Task: estimate the r2SCAN + SOC result for orthorhombic Ti2MgO5 (Cmcm).
Answer: spin-splitting energy ΔE (VB) 0.00 meV, k-linear spin-splitting coefficient of the valence band 0.00 eV Å, conduction band spin-splitting energy 0.00 meV and spin-splitting parameter α of the conduction band 0.00 eV Å